With r2SCAN meta-GGA, we obtain for Mg₂Hg₂IO₆ (C2/m) a calculated VBM–CBM gap of 0.00 eV.
With HSE06 hybrid DFT, we obtain for CuScSn₂S₅ (Cmc2₁) a calculated VBM–CBM gap of 1.00 eV.